r2SCAN+D3(BJ) predicts that C16H12O2 (space group P21, #4) has a ΔHf of -0.13 eV/atom.
DFT-HSE06 predicts that Y3GaO6 (space group Cmc21) (+2.4% uniaxial strain along [100], other dimensions held) has an effective mass of electrons of 0.45 mₑ.